monoclinic As2Zn / r²SCAN / electron effective mass: 0.17 m_0; vs experiment: electron mass = 0.35 m_e (monoclinic)
LiNb2O5 (space group Cmcm, no. 63) / r²SCAN / elastic stiffness C11: 296 GPa / elastic stiffness C12: 123 GPa / elastic stiffness C13: 85.3 GPa / elastic stiffness C22: 188 GPa / elastic stiffness C23: 68.6 GPa / elastic stiffness C33: 203 GPa